Computed values

1. ZnInGaO4 (indium gallium zinc oxide) (R3m, #160), cobalt at the zinc position (Co_Zn), ordered host, defect charge +1, spin moment 4 μB per defect, carrier scattering of phonons omitted, defect density 1E20/cm³, 300 K, single-mode RTA: r²SCAN + T-matrix and Boltzmann transport (remark: this method missed its lab check on dopants that give free carriers; the defect's scattering is probably a little low; leaves out scattering by the defect's spin or reorientation; the change in the bonds probably reaches beyond the atoms calculated; the real, disordered material conducts heat much less well) phonon frequency at 50% cumulative lattice thermal conductivity 1.7 THz, MFP at the 50% point of the phonon thermal conductivity accumulation function 190 nm
2. AlN (aluminum nitride), chromium at the aluminum position (Cr_Al), neutral defect with 3 unpaired electrons, concentration 1 × 10²⁰ cm⁻³, T = 300 K, RTA: HSE06 (partly with r²SCAN force constants) + T-matrix and Boltzmann transport (remark: the same calculation in r2SCAN missed its lab check; leaves out scattering by the defect's spin or reorientation; from a small supercell, whose images affect the defect strongly; the force constants are rough) phonon frequency at 50% cumulative lattice thermal conductivity 4.8 THz, MFP at the 50% point of the phonon thermal conductivity accumulation function 91 nm
3. alpha-alumina, manganese interstitial defect (Mn_i), charge state +3, 2 unpaired electrons, free-carrier scattering neglected, defect concentration 1 × 10²⁰ cm⁻³, T = 300 K, RTA: r²SCAN + T-matrix and Boltzmann transport (remark: this method missed its lab check on dopants that give free carriers; the defect's scattering is probably a little low; leaves out scattering by the defect's spin or reorientation) phonon frequency at 50% cumulative lattice thermal conductivity 3.9 THz, MFP at the 50% point of the phonon thermal conductivity accumulation function 68 nm
4. wurtzite ZnO (P63mc), C on O's site, charge +3, 1 unpaired electron, C relaxed off the site, like an interstitial beside a vacancy, no free-carrier scattering, 1e20 defects/cm³, 300 K, relaxation-time approximation: HSE06 (partly with r²SCAN force constants) + T-matrix and Boltzmann transport (remark: the same calculation in r2SCAN missed its lab check on dopants that give free carriers; the defect's scattering is probably a little low; leaves out scattering by the defect's spin or reorientation; rough, as an atom is too loosely held to be harmonic) phonon frequency at 50% cumulative lattice thermal conductivity 3.4 THz, MFP at the 50% point of the phonon thermal conductivity accumulation function 15 nm
5. bixbyite indium oxide (Ia-3, #206), arsenic at the oxygen position (As_O), BTE-RTA, T = 300 K, n_def = 1 × 10^20 cm^-3, charge q = +3, As relaxed into a vacancy–As_i-like complex, phonon–electron scattering omitted: PBEsol (partly with r²SCAN force constants) + T-matrix and Boltzmann transport (remark: the same calculation in r2SCAN missed its lab check on dopants that give free carriers; the defect's scattering is probably a little low) phonon frequency at 50% cumulative lattice thermal conductivity 1.1 THz, MFP at the 50% point of the phonon thermal conductivity accumulation function 110 nm